Simulation summary

Q: What does r2SCAN give for the C(S)–F(S) center in molybdenite (MoS2) in P6_3/mmc (2H polytype, at the measured lattice, charge -1, Cs symmetry, local vibrational mode: the 2nd highest of 4)?
A: The change in harmonic wavenumber when the defect's carbon-12 atom is replaced by carbon-13 is -23.7 cm-1.

Task: estimate the r2SCAN result for an O atom (bonded to 2 In and 2 Ga at 1.86 to 2.32 Å) in amorphous In-Ga mixed oxide with a molar In-to-Ga ratio of 1:2 (quenched structure 5, no defects) (remark: such values missed their lab check; a learned potential made the glass).
Answer: ¹⁷O quadrupole coupling C_Q (eQV_zz/h) 2.07 MHz and quadrupolar asymmetry parameter ηQ 0.30

Task: estimate the harmonic transition-state theory on r²SCAN+rVV10//rev-vdW-DF2 result for the reaction Zr(MeCp)* → Zr(cyclo[C(CH3)CHCCHCH])* + H* on Al-terminated D023-ZrAl3(110) (remark: the same calculation in rev-vdW-DF2 missed its lab check on barriers).
Answer: log10 k_fwd (s⁻¹) at 200 °C -5.5, log10 k_fwd (s⁻¹) at 300 °C -2.4, log10 k_fwd (s⁻¹) at 400 °C -0.2 and lg(k_rev/s⁻¹) at 300 °C, site-normalised, unit coverages 2.4

Q: What does r²SCAN+rVV10//rev-vdW-DF2 give for the reaction MoCl5(g) + 5/4 SiH4(g) → Mo(s) + 5/4 SiCl4(g) + 5/2 H2(g) (remark: this method missed its lab check, putting depositions too far uphill)?
A: The electronic energy change of the reaction, ΔE is -3.38 eV, the reaction Gibbs energy at 200 °C with all gaseous species at partial pressures of 1 bar is -4.05 eV, the reaction Gibbs energy at 300 °C with all gaseous species at partial pressures of 1 bar is -4.17 eV and the reaction Gibbs energy at 400 °C with all gaseous species at partial pressures of 1 bar is -4.30 eV.

Task: estimate the r²SCAN ΔSCF on HSE06 geometries result for an O atom (bonded to 2 Al at 1.80 to 1.83 Å and 1 Ga at 1.95 Å; 2.6 Å from the defect's centre; 1.2 Å into the amorphous Al2O3 from the interface) at an O vacancy (charge 0; 0.8 Å into the β-Ga2O3 from the interface) in a stack of non-crystalline Al2O3 on the (-201) plane of beta-phase Ga2O3 (remark: atoms' shifts narrowly missed their lab check; one small model of the interface; the glass has partly ordered).
Answer: ΔEB(O 1s) relative to the same atom in the defect-free system 0.27 eV

Task: estimate the PBE0-D3(BJ)//ωB97X-D3(BJ) result for the homogeneous gas-phase protolytic reaction between GeCl3OH and H2O producing GeCl2(OH)2 and HCl (remark: the same calculation in ωB97M-V missed its lab check on activation energies).
Answer: ΔH‡ (298 K, singlet path, vs. separated reactants) 60.9 kJ mol⁻¹

Q: What does r2SCAN give for Ta substituting for Al at the Σ5 (310)[001] symmetric tilt grain boundary in θ-CuAl2 (solute coverage 2.2 atoms/nm²) (remark: may include another fault beside the boundary)?
A: The shortest Ta–Al interatomic distance is 2.69 Å, the shortest Ta–Cu interatomic distance is 2.90 Å, the Bader partial charge on the Ta solute is -0.28 e and the segregation-induced normal expansion of the grain boundary, relative to the undecorated boundary is -0.03 Å.

Task: estimate the PBEsol ΔSCF on r²SCAN geometries result for an O atom (bonded to 2 Hf at 2.05 to 2.17 Å and 2 W at 2.08 to 2.34 Å; 2.4 Å from the defect's centre; 1.8 Å into the monoclinic HfO2(010) from the electrode's outer plane) at interstitial H (1.3 Å outside the electrode's outer plane) in a stack of monoclinic HfO2(010) between W(110) electrodes with 5.6 more O per nm² (remark: atoms' shifts narrowly missed their lab check; one small model of the interface; the shift's zero is unsure by a few tenths of an eV).
Answer: BE(O 1s) − mean BE(O 1s in defect-free monoclinic HfO2(010), 3–5.5 Å from the metal) 0.10 eV, initial-state binding-energy shift ΔE_init of O 1s w.r.t. the site average in pristine m-HfO2(010) at a distance of 3 to 5.5 Å from the metal 0.64 eV and O 1s final-state shift relative to the mean line of defect-free monoclinic HfO2(010) between 3 and 5.5 Å from the metal -0.54 eV

Q: What does HSE06 on r²SCAN geometries give for an In atom (bonded to 5 O; to 6 O without the defect; 3.42 Å from the defect) at an O vacancy (charge +2; the missing O was bonded to 3 In; nearest metals In at 2.2 Å, In at 2.3 Å, In at 2.4 Å, In at 3.1 Å and In at 3.2 Å) in amorphous In2O3 (remark: such values missed their lab check, which had only other elements; a learned potential made the glass)?
A: The ¹¹⁵In C_Q is 299 MHz.

Task: estimate the HSE06 on r²SCAN geometries result for an O atom (bonded to 2 Ga and 1 Zn; 2.65 Å from the defect) at an O vacancy (charge +2; the missing O was bonded to 2 In, 1 Ga and 1 Zn; nearest metals In at 2.3 Å, In at 2.5 Å, Ga at 2.5 Å, Zn at 2.5 Å and In at 3.3 Å) in amorphous In-Ga-Zn oxide (In:Ga:Zn = 1:2:1) (remark: such values missed their lab check; a learned potential made the glass).
Answer: ¹⁷O quadrupole coupling C_Q (eQV_zz/h) 5.38 MHz

Q: What does ωB97M-V/C-PCM//B3LYP-D4 give for the Si–O bond-breaking reaction of the SiO2 model cluster Si(OH)F2-OSiH3 with HF and H3PO4 in water (3 additional explicit water molecules, 1 M preassociated etchant, associative pathway) (remark: this method missed its lab check)?
A: The relative Gibbs energy of TS2 (hydrogen transfer, 25 °C, separated reactants as zero) is 56.8 kJ mol⁻¹ and the Gibbs free energy of the second intermediate (adduct) relative to the separated reactants at 25 °C is 44.3 kJ mol⁻¹.

Task: estimate the r²SCAN on HSE06 geometries result for the Ge(Y)–N(O) center in cubic Y2O3 (charge +1, spin 1/2, on the Y site with 6 O at a mean 2.28 Å, about C1 symmetry, nucleus: O with 1 Ge at 1.83 Å and 3 Y at 2.38 to 2.48 Å, 2.84 Å from the atom with the most spin) (remark: in a test radical the isotropic part was over 25% off the all-electron value).
Answer: Fermi contact hyperfine coupling a_iso of ¹⁷O -6.17 MHz and A_dip(¹⁷O) (A∥ = A_iso + 2A_dip) -4.24 MHz

Q: What does LAK on r²SCAN geometries give for an In atom (with a share of the trapped electrons; neighbours O at 2.13, 2.18 and 2.23 Å; H at 2.41 Å; nearest metal Zn at 2.83 Å; 1.41 Å from the defect) at an O vacancy with one H 2.8 Å away (charge -1; as H on metal; the missing O was bonded to 3 In; the metals nearest to the vacant site are In at 1.4 Å, Zn at 2.0 Å, Zn at 2.4 Å, In at 2.5 Å and Zn at 3.2 Å) in amorphous In-Zn oxide (In:Zn = 2:1) (remark: such values missed their lab check, which had only other elements; a learned potential made the glass; the structure isn't a minimum in HSE06; it may ionize in a larger cell; metals trap two of the electrons, and in HSE06 such forms are almost never as stable as charge +1)?
A: The ¹¹⁵In C_Q is -317 MHz and the quadrupolar asymmetry parameter ηQ is 0.50.

Q: What does r²SCAN ΔSCF on HSE06 geometries give for a Ga atom (bonded to 3 O at 1.77 to 1.95 Å and 1 N at 1.95 Å; 2.4 Å from the defect's centre; 1.2 Å into the amorphous SiO2 from the interface at the N face (000-1) of GaN) at interstitial H (charge +1; 3.4 Å into the amorphous SiO2 from the interface at the N face (000-1) of GaN) in a stack of SiO2 on the polar planes of GaN (remark: atoms' shifts narrowly missed their lab check; one small model of the interface; includes this model's interface dipole)?
A: The ΔEB(Ga 2p) with respect to the mean EB inside the GaN without the defect is 1.18 eV.

Task: estimate the transition-state theory with Eckart tunneling on r²SCAN-D4//ωB97X-D3(BJ) result for the gas-phase silylation Co(acac)2 + Si2H6 → Co(SiH3)(acac) + SiH3OC(CH3)(CHC(CH3)(O)) (acac: acetylacetonate) (remark: not checked against measurements).
Answer: decadic logarithm of the reaction rate constant in cm³ per molecule per second at 100 °C in the high-pressure limit -29.2, decadic logarithm of the reaction rate constant in cm³ per molecule per second at 200 °C in the high-pressure limit -26.1, decadic logarithm of the reaction rate constant in cm³ per molecule per second at 300 °C in the high-pressure limit -24.1 and decadic logarithm of the reaction rate constant in cm³ per molecule per second at 400 °C in the high-pressure limit -22.7

Task: estimate the r²SCAN on HSE06 geometries result for the C(N)–N(O) center in Si2N2O in Cmc2_1 (charge -1, spin 1/2, about C1 symmetry, nucleus: O with 2 Si at 1.62 to 1.63 Å, 2.81 Å from the atom with the most spin) (remark: in a test radical the isotropic part was over 25% off the all-electron value).
Answer: Fermi contact hyperfine coupling a_iso of ¹⁷O -7.68 MHz and A_dip(¹⁷O) (A∥ = A_iso + 2A_dip) -3.67 MHz